Formula & Case & Functional & Remark & Result \\
\hline
Mg substituting for Si at the (114)[1-10] symmetric tilt grain boundary in C11b WSi2 & one solute atom per 0.82 nm² & GGA-PBEsol & not checked against measurements & segregation energy at the most stable site, relative to a substitutional site in bulk WSi$_{2}$ (negative = favorable segregation) -0.32 eV \\
Cu replacing W at the coincidence heterointerface of the tetragonal polymorph of WSi$_{2}$, (110) face, and the Ta-terminated (0001) face of WC-prototype TaN & areal solute density 1/0.71 nm⁻², commensurate 4:9 surface cells, θ = 0.2°, ε(TaN) = 3.1%, 2.3% & RPBE & not checked against measurements; an idealized interface, with no sites tried inside the TaN & segregation energy at the most stable site, relative to a substitutional site in bulk WSi$_{2}$ (negative = favorable segregation) -2.10 eV \\
Ti on the Si site at the tetragonal WSi$_{2}$(110)/Si-terminated 3C-SiC(111) coincidence interface & solute on the most compressed Si site, one per 0.71 nm², 4:9 cell match, 0.2° rotation, SiC strain -1.7% and -2.5% & r²SCAN & not checked against measurements; an idealized interface, with no sites tried inside the SiC & energy change on moving the solute from a substitutional site in bulk WSi$_{2}$ to the segregation site 0.16 eV \\